InGaAs<sub>2</sub>, primary knock-on gallium atom, CuAu-ordered zinc-blende lattice, recoiling atom coordinated by 4 As, 144-atom supercell at 0 K, launched along [-0.41 -1 -0.02] (41° from the nearest bonded neighbour), 1.3 Å impact parameter on the As atom 4.7 Å ahead, one trajectory, recoil energy 24.8 eV
functional: RPBE on r2SCAN geometries
remark: not checked against measurements
excess potential energy ΔE<sub>pot</sub> over the pristine lattice at the trajectory's highest-energy snapshot: 17.15 eV

SiO<sub>2</sub>, primary knock-on silicon atom, low-quartz structure, struck atom bound to 4 O, 0 K box of 180 atoms, launched with 35.7 eV of kinetic energy ca. 3° off the [10-10] direction and 50° off a direct hit on a bonded atom, O lying 4.0 Å ahead at a lateral offset of 1.0 Å, one simulation
functional: PBEsol on r2SCAN geometries
remark: not checked against measurements
excess potential energy ΔE<sub>pot</sub> over the pristine lattice at the trajectory's highest-energy snapshot: 24.92 eV

AlF<sub>3</sub>, primary knock-on aluminum atom, α-AlF<sub>3</sub>, CN = 6 (F), 176 atoms, 0 K, knock-on along the Miller–Bravais direction [-0.28 1 -0.72 -0.28], 24° from the closest bond, miss distance 0.8 Å to the F atom 1.6 Å in front, one MD run with 74 eV PKA energy
functional: RPBE on r2SCAN geometries
remark: not checked against measurements
excess potential energy ΔE<sub>pot</sub> over the pristine lattice at the trajectory's highest-energy snapshot: 45.37 eV